| Compound | Case | Functional | Remark | Result |
|---|---|---|---|---|
| SiH3 precursor or reactant on an unpassivated cubic TaN (100) surface, distorted | molecular adsorption, coverage 0.65 nm⁻² | rev-vdW-DF2 | the thin slab distorts; the surface is metastable, as it has a lower form; at best metastable, as a reacted form is lower in r2SCAN+rVV10 | shortest bond from adsorbate Si to surface Ta 2.62 Å |
| SiFI2 adsorbed on the (10-12) facet of TaSi2 with Si as the terminating layer | - | rev-vdW-DF2 | some starts fell apart, so it may be short-lived | shortest bond from adsorbate Si to surface Ta 2.56 Å; shortest bond from adsorbate I to surface Si 3.10 Å; shortest bond from adsorbate I to surface Ta 3.11 Å; F-Si bond length within the adsorbate 1.62 Å; longest Si-I bond length within the adsorbate 2.69 Å |